Simulation summary

1. Cd3HgSeTe3 (Cm), (010) surface, 11.3 Å film: HSE06 computed E_gap 1.7 eV